We ran rev-vdW-DF2 on Pb substituting for In (site 1 of 2) in In2Ga2SeTe3 (P3m1) (1 in 8) and found that its ΔE_sub is 0.8 eV.
We ran PBEsol on a CePtIn(10-10) slab (P-62m) (19.5 Å film) and found that its mean nearest-neighbour distance is 2.844 Å, its distance between the top and bottom atomic planes of the slab is 17.95 Å and its shortest interatomic distance d_min is 2.733 Å.
When the (001) surface of Ti2VSi6 (C222) (6.5 Å film) is calculated with HSE06 (remark: doubtful: it includes the strain energy of another functional's geometry), the surface formation energy is 2.1 J/m².
When LaAg2Al2 (P4/nmm) is calculated with HSE06, the N(E) within ~0.2 eV of EF is 0.523 states/eV per atom.
When W2Mo5C7 (P-6m2) is calculated with LDA, the N(E) within ~0.4 eV of EF is 0.210 states/eV per atom.
When an AgAuTe(001) slab (C2/m) (5.6 Å film) is calculated with HSE06, the IP is 5.5 eV.
When Cu3ScIn2O6 (C2/m) is calculated with HSE06, the formation energy is -1.6 eV/atom.
When a sheet of Ta2Mo3S5Se5 (Cm) (2 layers) is calculated with rev-vdW-DF2, the N(E) within ~0.2 eV of EF is 0.420 states/eV per atom.
We ran WC on a Ba2P(001) slab (Fd-3m) (16.4 Å film) and found that its electron work function is 0.7 eV.
We ran HSE06 on Th2N2S (P-3m1) and found that its V/N is 19 Å³ per atom.
We ran PBEsol+D3(BJ) on a KBH4(100) slab (P4_2/nmc) (4.6 Å film) (remark: doubtful: it includes the strain energy of another functional's geometry) and found that its surface formation energy is 0.3 J/m².
We ran r2SCAN on an AgCu6(100) slab (Immm) (5.3 Å film) and found that its N(E) within ~0.2 eV of EF is 0.375 states/eV per atom.